a (100)-oriented tetragonal HfCo$_2$Ga$_5$ surface in No. 139 (5.9 Å film) was studied in r²SCAN, where its electron work function equals 4.52 eV.
Within GGA-PBEsol, a (100)-oriented monoclinic Mg$_3$La$_2$Pd$_2$ surface in No. 12 (9.6 Å film) is found to have a surface energy σ of 1.10 J m⁻².
A nitrogen atom occupying a sulfur lattice site in 2H-SnS$_2$ in No. 164 (1 in 18) was studied in r2SCAN+D3(BJ) (remark: doubtful), where its ΔE$_{sub}$ equals 2.83 eV.
Within r2SCAN+rVV10, a (100)-oriented orthorhombic La$_2$Ni$_2$Au surface in No. 65 (7.8 Å film) is found to have an electron work function of 3.26 eV.